DFT results

Task: estimate the r2SCAN+rVV10 result for the zircon-type GdVO₄(100)/cubic InSb(110) interface.
Answer: work of separation 0.62 J/m², shortest distance across 2.28 Å and interface dipole -0.07 eV

Q: What does r2SCAN+rVV10 give for the pyrite-type PdAs₂(111)/hexagonal WSe₂(0001) interface (remark: this method failed a lab check: work of separation)?
A: The work of separation is 0.60 J/m².

Q: What does r2SCAN+rVV10 give for the antifluorite Na₂O(111)/thortveitite-type Lu₂Si₂O₇(110) interface?
A: The work of separation is 1.08 J/m², the shortest distance across is 2.16 Å and the interface dipole is -3.31 eV.

Task: estimate the r2SCAN+rVV10 result for the tetragonal Ti₃Ge(101)/cubic LaPd₃(111) interface.
Answer: work of separation 2.90 J/m², shortest distance across 2.43 Å and contact potential 0.05 eV

Task: estimate the r2SCAN+rVV10 result for the orthorhombic GeSe(001)/orthorhombic Rb₂S₃(100) interface.
Answer: work of separation 0.34 J/m², shortest distance across 2.52 Å and interface dipole 0.18 eV

Q: What does r2SCAN+rVV10 give for Pm-3m ThTe(111) on P63/mmc CaIn2P2(0001) (remark: this method failed a lab check: work of separation)?
A: The work of separation is 2.22 J/m².

Task: estimate the r2SCAN+rVV10 result for Ni(111) bonded to bixbyite-structured In₂O₃(110) (remark: this method failed a lab check: a work of adhesion's change between two substrates).
Answer: work of separation 1.99 J/m², work of adhesion (at most twice the metal's surface energy) 1.99 J/m² and contact angle 101 degrees

Task: estimate the r2SCAN+rVV10 result for the orthorhombic Ta₃S₂(010)/B2 TbMg(100) interface.
Answer: work of separation 2.10 J/m², shortest distance across 2.56 Å and contact potential 2.02 eV

Q: What does r2SCAN+rVV10 give for the trigonal SiTe₂(011̄1)/tetragonal SnF₄(001) interface (remark: this method failed a lab check: work of separation)?
A: The work of separation is 0.22 J/m².

Q: What does r2SCAN+rVV10 give for the rhombohedral Al₄C₃(0001)/orthorhombic MgGeN₂(010) interface?
A: The work of separation is 1.36 J/m², the shortest distance across is 1.93 Å and the interface dipole is -0.41 eV.

Q: What does r2SCAN+rVV10 give for Ag(111) on Mo2C(110) (ζ-Fe2N structure)?
A: The work of separation is 2.58 J/m², the work of adhesion (at most twice the metal's surface energy) is 2.48 J/m², the contact angle is 0 degrees and the spacing is 2.08 Å.

Q: What does r2SCAN+rVV10 give for the α-CdP₂(100)/tetragonal Ca₄Sb₂O(001) interface?
A: The work of separation is 0.66 J/m², the shortest distance across is 2.86 Å and the interface dipole is 0.65 eV.

Q: What does r2SCAN+rVV10 give for I4/mcm CsN3(101) on P63mc ZnO(10-10)?
A: The work of separation is 0.73 J/m², the shortest distance across is 2.13 Å and the interface dipole is -1.93 eV.

Task: estimate the r2SCAN+rVV10 result for the pyrite-type PdAs₂(100)/tetragonal Cu₂CdSiTe₄(001) interface (remark: this method failed a lab check: work of separation).
Answer: work of separation 0.79 J/m²

Q: What does r2SCAN+rVV10 give for Al(111) bonded to SrF₂(110) (remark: this method failed a lab check: a work of adhesion's change between two substrates)?
A: The work of separation is 0.54 J/m², the work of adhesion (at most twice the metal's surface energy) is 0.54 J/m² and the contact angle is 118 degrees.

Q: What does r2SCAN+rVV10 give for the monoclinic ZnSiO₃(100)/rhombohedral Sr₃P₂O₈(0001) interface?
A: The work of separation is 1.50 J/m², the shortest distance across is 1.97 Å and the interface dipole is 2.28 eV.

Task: estimate the r2SCAN+rVV10 result for R3m MoS2(0001) on Pnna BiNbO4(010).
Answer: work of separation 0.25 J/m², shortest distance across 3.40 Å and interface dipole 0.09 eV

Task: estimate the r2SCAN+rVV10 result for the β-MoTe₂(001)/tetragonal BaNb₇O₉(001) interface.
Answer: work of separation 0.79 J/m², shortest distance across 3.43 Å and contact potential 3.44 eV

Task: estimate the r2SCAN+rVV10 result for Ni(111) bonded to AlF₃(011̄2) (remark: this method failed a lab check: a work of adhesion's change between two substrates).
Answer: work of separation 0.45 J/m², work of adhesion (at most twice the metal's surface energy) 0.45 J/m² and contact angle 145 degrees

Q: What does r2SCAN+rVV10 give for the hexagonal MoC(101̄1)/tetragonal TiGa₃(001) interface?
A: The work of separation is 4.04 J/m², the shortest distance across is 2.18 Å and the contact potential is -0.33 eV.

Q: What does r2SCAN+rVV10 give for the orthorhombic Ta₃N₅(110)/pyroxene-type BiGaO₃(001) interface?
A: The work of separation is 1.58 J/m², the shortest distance across is 1.94 Å and the interface dipole is -0.26 eV.

Task: estimate the r2SCAN+rVV10 result for the tetragonal PbTiO₃(100)/rhombohedral RbLuSe₂(112̄0) interface.
Answer: work of separation 0.93 J/m², shortest distance across 2.12 Å and interface dipole -0.22 eV

Q: What does r2SCAN+rVV10 give for the NaCl-type HoS(100)/tetragonal PtS(101) interface (remark: this method failed a lab check: work of separation)?
A: The work of separation is 2.17 J/m².

Task: estimate the r2SCAN+rVV10 result for Fm-3m HoAs(100) on P4/nmm CuMnAs(001).
Answer: work of separation 2.14 J/m², shortest distance across 2.47 Å and contact potential -0.58 eV

Task: estimate the r2SCAN+rVV10 result for the hexagonal BN(0001)/orthorhombic RuP₂(010) interface.
Answer: work of separation 0.34 J/m², shortest distance across 3.28 Å and interface dipole -0.39 eV

Task: estimate the r2SCAN+rVV10 result for CuAu(101) bonded to TaN-ended Ta₂N(1̄21̄1).
Answer: work of separation 3.10 J/m², work of adhesion (at most twice the metal's surface energy) 2.81 J/m², contact angle 0 degrees and spacing 2.21 Å

Task: estimate the r2SCAN+rVV10 result for the hexagonal BaAgP(101̄0)/orthorhombic BaZnOS(010) interface.
Answer: work of separation 0.47 J/m², shortest distance across 2.59 Å and interface dipole 0.12 eV

Task: estimate the r2SCAN+rVV10 result for the orthorhombic ScGe₂(010)/cubic SnTe(110) interface (remark: this method failed a lab check: work of separation).
Answer: work of separation 1.20 J/m²

Task: estimate the r2SCAN+rVV10 result for the tetragonal MgF₂(100)/hexagonal MoTe₂(0001) interface.
Answer: work of separation 0.24 J/m², shortest distance across 3.30 Å and interface dipole 0.32 eV

Q: What does r2SCAN+rVV10 give for the corundum-type Mg₄Nb₂O₉(0001)/trigonal HfSe₂(0001) interface?
A: The work of separation is 0.40 J/m², the shortest distance across is 2.77 Å and the interface dipole is -0.40 eV.

Task: estimate the r2SCAN+rVV10 result for the hexagonal BN(0001)/orthorhombic Sb₂S₃(100) interface.
Answer: work of separation 0.25 J/m², shortest distance across 3.15 Å and interface dipole -0.11 eV

Task: estimate the r2SCAN+rVV10 result for the chalcopyrite MgGeAs₂(110)/tetragonal AgInS₂(110) interface, coincidence cell 3.
Answer: work of separation 0.89 J/m², shortest distance across 2.27 Å and interface dipole -0.24 eV